Computed values

Crystal; Case; Method; Remark; 0 K thermochemical limit for the reaction [eV]
gas-phase dissociative ionization e⁻ + Ta(NtBu)(NH2)2 → Ta(NH2)2⁺ + NtBu + 2 e⁻; -; r2SCAN-D4//ωB97X-D3(BJ); "not checked against measurements; a ground state's spin is unsure"; 12.22
gas-phase dissociative ionization e⁻ + InMe2(SH) → InMe(SH)⁺ + CH3 + 2 e⁻; -; B2GP-PLYP-D3(BJ)//ωB97X-D3(BJ); not checked against measurements; 9.11
the gas-phase ion-pair formation e⁻ + PH2(vinyl) → PH2⁻ + C2H3⁺ + e⁻; -; PBE0-D3(BJ)//ωB97X-D3(BJ); not checked against measurements; 10.92
the gas-phase dissociative electron attachment e⁻ + WF4(OH) → WF4⁻ + OH; -; r2SCAN-D4//ωB97X-D3(BJ); not checked against measurements; 2.21
gas-phase DI channel e⁻ + TaI₅ → 2e⁻ + TaI₄⁺ + I; -; PBE0-D3(BJ)//ωB97X-D3(BJ); not checked against measurements; 8.66
gas-phase dissociative ionization e⁻ + AlBr3(thf) → AlBr2(thf) + Br⁺ + 2 e⁻; thf: tetrahydrofuran; B2GP-PLYP-D3(BJ)//ωB97X-D3(BJ); not checked against measurements; 16.26
the gas-phase dissociative electron attachment e⁻ + CoBr(CO) → CoBr⁻ + CO; -; r2SCAN-D4//ωB97X-D3(BJ); "not checked against measurements; a ground state's spin is unsure"; 0.67
dissociative electron attachment to gas-phase SiFCl₂Br yielding SiCl₂Br⁻ + F; -; PBE0-D3(BJ)//ωB97X-D3(BJ); not checked against measurements; 3.39
gas-phase dissociative electron attachment e⁻ + GaMe(CF3) → Ga(CF3) + CH3⁻; -; PBE0-D3(BJ)//ωB97X-D3(BJ); not checked against measurements; 1.45
dissociative electron attachment to gas-phase ZnClBr yielding ZnBr⁻ + Cl; -; r2SCAN-D4//ωB97X-D3(BJ); not checked against measurements; 2.21
the gas-phase dissociative ionization e⁻ + In(O2CH) → In⁺ + O2CH + 2 e⁻; -; ωB97M-V//ωB97X-D3(BJ); not checked against measurements; 10.27
dissociative electron ionisation of isolated Al(SH) (products: Al⁺, SH, 2 e⁻); -; ωB97M-V//ωB97X-D3(BJ); not checked against measurements; 9.63
electron-impact ion-pair formation from gas-phase TaH₂Cl₃ giving TaH₂Cl₂⁺ and Cl⁻; -; ωB97M-V//ωB97X-D3(BJ); not checked against measurements; 8.26
gas-phase dissociative ionization e⁻ + Ni(MeCp)H → NiH⁺ + MeCp + 2 e⁻; -; ωB97M-V//ωB97X-D3(BJ); not checked against measurements; 11.23
electron-induced loss of a singly charged chlorine cation from gas-phase InCl₂(OCH₂CF₃) leaving neutral InCl(OCH₂CF₃) and 2 free electrons; -; B2GP-PLYP-D3(BJ)//ωB97X-D3(BJ); not checked against measurements; 16.57
electron-induced loss of a singly charged chlorine cation from gas-phase SnClBr₂ leaving neutral SnBr₂ and 2 free electrons; -; PBE0-D3(BJ)//ωB97X-D3(BJ); not checked against measurements; 14.98
electron-impact ion-pair formation from gas-phase LaCl₃(NH₃) giving LaCl₂(NH₃)⁺ and Cl⁻; -; PBE0-D3(BJ)//ωB97X-D3(BJ); not checked against measurements; 7.16
gas-phase dissociative ionization e⁻ + ZrCl2(OiPr) → ZrCl(OiPr)⁺ + Cl + 2 e⁻; -; ωB97M-V//ωB97X-D3(BJ); not checked against measurements; 11.69
gas-phase dissociative ionization e⁻ + Si(OH)2(OMe)2 → Si(OH)2(OMe) + OCH3⁺ (rearranged) + 2 e⁻; -; B2GP-PLYP-D3(BJ)//ωB97X-D3(BJ); not checked against measurements; 12.47
gas-phase dissociative ionization e⁻ + SnCl3(StBu) → SnCl3⁺ + StBu + 2 e⁻; -; r2SCAN-D4//ωB97X-D3(BJ); not checked against measurements; 11.46
gas-phase dissociative ionization e⁻ + BCl(NEtMe) → B(NEtMe) + Cl⁺ + 2 e⁻; -; CCSD(T)//ωB97X-D3(BJ); not checked against measurements; 16.54
loss of Cl⁻ from AlCl₂(NCO) on gas-phase electron attachment to leave neutral AlCl(NCO); -; r2SCAN-D4//ωB97X-D3(BJ); not checked against measurements; 1.36
formation of the CO⁺/Ni(CO)(OH₂)⁻ ion pair in electron collisions with free Ni(CO)₂(OH₂) molecules; -; ωB97M-V//ωB97X-D3(BJ); not checked against measurements; 15.17
the gas-phase dissociative electron attachment e⁻ + WF4Cl2 → WF3Cl2⁻ + F; -; ωB97M-V//ωB97X-D3(BJ); not checked against measurements; 1.14
gas-phase dissociative electron attachment e⁻ + PMe2(iPr) → PMe(iPr)⁻ + CH3; -; PBE0-D3(BJ)//ωB97X-D3(BJ); not checked against measurements; 2.40
dissociative electron attachment to gas-phase RuCl₄ yielding RuCl₃⁻ + Cl; -; r2SCAN-D4//ωB97X-D3(BJ); "not checked against measurements; a ground state's spin is unsure"; -0.76
gas-phase dissociative ionization e⁻ + MoCpH(CO) → MoCp(CO)⁺ + H + 2 e⁻; -; ωB97M-V//ωB97X-D3(BJ); not checked against measurements; 9.11
formation of the HCHO⁺/CF₃⁻ ion pair in electron collisions with free OCH₂CF₃ molecules; parent molecule: 2,2,2-trifluoroethoxyl radical; B2GP-PLYP-D3(BJ)//ωB97X-D3(BJ); not checked against measurements; 9.90
gas-phase dissociative electron attachment e⁻ + In(C5Me5) → In + C5Me5⁻; -; r2SCAN-D4//ωB97X-D3(BJ); not checked against measurements; 1.57
electron-induced ionization and fragmentation of an isolated NiPr molecule into a rearranged CH₃CHN⁺ ion and a neutral CH₃ fragment (2 outgoing electrons); parent molecule: isopropylnitrene; r2SCAN-D4//ωB97X-D3(BJ); not checked against measurements; 7.35
the gas-phase ion-pair formation e⁻ + SnH(vinyl) → Sn(vinyl)⁺ + H⁻ + e⁻; -; B2GP-PLYP-D3(BJ)//ωB97X-D3(BJ); not checked against measurements; 8.69
gas-phase DI channel e⁻ + BCl₂(NH₂) → 2e⁻ + BCl(NH₂)⁺ + Cl; -; ωB97M-V//ωB97X-D3(BJ); not checked against measurements; 11.95